r²SCAN run on Ti9W4Co [P6_3/mmc] finished: DOS at the Fermi level = 1.05 per eV per atom